Sr2Cu4GaSn3 [P-4m2], neutral Xe interstitial, 30-atom cell, from the pure elements
functional: MS-B86bl
remark: doubtful: it includes the strain energy of another functional's geometry
formation energy E$_f$: 5.83 eV

Ca$_2$YAg [P4mm], neutral V$_{Ag}$, 32-atom cell, μ$_i$ = μ$_i$(pure element)
functional: PBEsol
formation energy E$_f$: 1.27 eV

MgZrGa6 [P4/mmm], neutral Mg vacancy, 32-atom cell, from the pure elements
functional: PBEsol
remark: doubtful
formation energy E$_f$: 0.34 eV

Sr2Ni4AlGe3 [P-4m2], neutral Al-on-Ni antisite (site 2 of 3), 30-atom cell, from the pure elements
functional: HSE06
remark: doubtful: it includes the strain energy of another functional's geometry
formation energy E$_f$: -0.14 eV

CsBiNb₂O₇ [Pmc2₁], point defect V_Cs×, 44-site supercell, all Δμ = 0 relative to the elemental phases
functional: MACE-MPA-0 (machine-learned potential)
formation energy E$_f$: 3.24 eV

Cu2MoCl6, neutral Cl vacancy in a sheet, 36-atom cell, from the pure elements
functional: PBEsol
formation energy E$_f$: 2.05 eV

PdNi3Au3In3 [P3m1], neutral Ni vacancy (next to 5 Au, 3 In and 3 Ni), 30-atom cell, from the pure elements
functional: optB88-vdW
remark: doubtful: it includes the strain energy of another functional's geometry
formation energy E$_f$: 0.29 eV

SrMgPd$_5$P$_2$ [P4/mmm], neutral Mg$_{Sr}$, 36-atom cell, μ$_i$ = μ$_i$(pure element)
functional: PBEsol
formation energy E$_f$: 1.32 eV

Fe$_3$Co$_4$Ni$_5$ [P-4m2], neutral Co$_{Ni}$ (site 3 of 3), 48-atom cell, μ$_i$ = μ$_i$(pure element)
functional: PBEsol
formation energy E$_f$: 0.17 eV

NaZnP [P6$_3$/mmc], neutral Zn$_{Na}$, 24-atom cell, μ$_i$ = μ$_i$(pure element)
functional: MACE-MPA-0 (machine-learned potential)
formation energy E$_f$: 1.79 eV

Sc$_5$Ir$_4$Ga [P4/mmm], neutral Sc$_{Ir}$ (site 1 of 2), 40-atom cell, μ$_i$ = μ$_i$(pure element)
functional: PBEsol
remark: doubtful
formation energy E$_f$: 2.41 eV

Hf5IrGa2 [Fmmm], neutral Ir vacancy, 32-atom cell, from the pure elements
functional: MS-B86bl
remark: doubtful: it includes the strain energy of another functional's geometry
formation energy E$_f$: 3.87 eV

Ti$_3$Bi [C2], neutral V$_{Ti}$ (11-fold site), 32-atom supercell, Ti-rich conditions
functional: r2SCAN
formation energy E$_f$: 1.88 eV

Sc$_4$SeS$_3$ [P6$_3$/mmc], neutral V$_{S}$ (site 2 of 2), 48-atom cell, μ$_i$ = μ$_i$(pure element)
functional: r²SCAN+SOC
remark: doubtful: it includes the strain energy of another functional's geometry
formation energy E$_f$: 4.69 eV

Cr$_2$FeGaN [P4/mmm], neutral Ga$_{Cr}$, 30-atom cell, μ$_i$ = μ$_i$(pure element)
functional: PBEsol
remark: doubtful
formation energy E$_f$: 2.30 eV

Mg$_3$Ru$_3$Ga$_2$B [P-62m], neutral Mg$_{Ru}$, 27-atom cell, μ$_i$ = μ$_i$(pure element)
functional: rMS-RPBEl
remark: doubtful: it includes the strain energy of another functional's geometry
formation energy E$_f$: 0.79 eV

CaRuO$_4$ [I4$_1$], neutral O$_{i}$, 24-atom cell, μ$_i$ = μ$_i$(pure element)
functional: rMS-RPBEl
remark: doubtful: it includes the strain energy of another functional's geometry
formation energy E$_f$: 1.31 eV

Mn4FeNi5 [C2/m], neutral Ni vacancy (site 3 of 3), 30-atom cell, from the pure elements
functional: SevenNet-0 (machine-learned potential)
formation energy E$_f$: 0.98 eV

NbPdCu4 [F-43m], neutral Cu-on-Pd antisite, 24-atom cell, from the pure elements
functional: OFR2
remark: doubtful: it includes the strain energy of another functional's geometry
formation energy E$_f$: 1.19 eV

RhCo6Pt [P4/mmm], neutral Pt vacancy, 32-atom cell, from the pure elements
functional: PBEsol
formation energy E$_f$: 2.49 eV

AgZnBi [C2/m], neutral Zn$_{Bi}$, 24-atom cell, μ$_i$ = μ$_i$(pure element)
functional: HSE06
remark: doubtful: it includes the strain energy of another functional's geometry
formation energy E$_f$: 0.21 eV

HfWRuC [P-6m2], neutral H$_{i}$, 32-atom cell, μ$_i$ = μ$_i$(pure element)
functional: PET-MAD-S 1.6 (machine-learned potential)
formation energy E$_f$: -0.35 eV

ScHf$_3$Te$_8$ [C2/m], neutral Sc$_{Hf}$ (site 1 of 2), 24-atom cell, μ$_i$ = μ$_i$(pure element)
functional: PET-OMat-S (machine-learned potential)
remark: doubtful: it includes the strain energy of another functional's geometry
formation energy E$_f$: -0.39 eV

Mg$_4$SnSiO$_8$ [P3m1], neutral V$_{Mg}$ (site 2 of 2), 42-atom cell, μ$_i$ = μ$_i$(pure element)
functional: HSE06
formation energy E$_f$: 11.11 eV

KP2BiS6 [P21], neutral Bi vacancy, 40-atom cell, from the pure elements
functional: HSE06
formation energy E$_f$: 3.72 eV

CoBiAsO$_5$ [P-1], neutral Li$_{i}$, 32-atom cell, μ$_i$ = μ$_i$(pure element)
functional: r²SCAN+rVV10
formation energy E$_f$: -0.47 eV

Sn$_2$GeSiO$_8$ [Imm2], neutral V$_{O}$ (site 1 of 4), 36-atom cell, μ$_i$ = μ$_i$(pure element)
functional: r2SCAN
formation energy E$_f$: 4.25 eV

AlB$_4$N$_5$ [I-4], neutral O$_{i}$, 30-atom cell, μ$_i$ = μ$_i$(pure element)
functional: PBEsol
formation energy E$_f$: 3.16 eV

BaCaZnTe$_3$ [Cmcm], neutral V$_{Ba}$, 36-atom cell, μ$_i$ = μ$_i$(pure element)
functional: LDA
remark: doubtful: it includes the strain energy of another functional's geometry
formation energy E$_f$: 6.12 eV

Sc$_5$Sb$_4$Se [Immm], neutral Sb$_{Sc}$ (site 2 of 3), 30-atom cell, μ$_i$ = μ$_i$(pure element)
functional: HSE06
remark: doubtful: it includes the strain energy of another functional's geometry
formation energy E$_f$: 3.58 eV

SnGe$_{11}$ [R3], neutral V$_{Sn}$, 48-atom supercell, Sn-rich conditions
functional: r2SCAN
formation energy E$_f$: 2.73 eV

LiLuTe$_2$ [P-3m1], neutral V$_{Li}$, 36-atom cell, μ$_i$ = μ$_i$(pure element)
functional: PBEsol
formation energy E$_f$: 2.01 eV